Simulation summary

* ZrSi2O6 in C2/c: DFT-r2SCAN r2SCAN work of adhesion to Ru(0001) 0.05 J/m2, r²SCAN-calculated excess energy per unit area of the interface with Ru(0001) 3.80 J/m2, wetting ratio Wad/2γ with Ru(0001) (r²SCAN) 0.01